Crystal & Space group & Method & Cell volume per atom [Å³ per atom] \\
\hline
Ba2Co2P2N & C2/m & r2SCAN meta-GGA & 19.4 \\
SrMgAu2Zn2 & P-3m1 & r2SCAN meta-GGA & 21.1 \\
LaAu4Zn9 & I4/mcm & r2SCAN meta-GGA & 16.7 \\
Ra4CmIr3O12 & C2/m & r2SCAN meta-GGA & 15.5 \\
MgSbAsO6 & P-31c & r2SCAN meta-GGA & 10.8 \\
KUBr5 & C2/c & r²SCAN+U & 40.2 \\
La4Zn3Si & P4/mmm & r2SCAN meta-GGA & 26.4 \\
CaLa3Ni14 & R3m & r2SCAN meta-GGA & 14.5 \\